First-principles data

RPBE//r²SCAN+rVV10 run on bare Cu(111) slab, reaction Ru(chd)(CO)3 → Ru(CO)3* + chd* (Ru(chd)(CO)3 = tricarbonyl(1,3-cyclohexadiene)ruthenium), cell footprint 0.88 nm² (remark: not checked against measurements) finished: energy change from isolated reactants to adsorbed products, surface annealed = 1.09 eV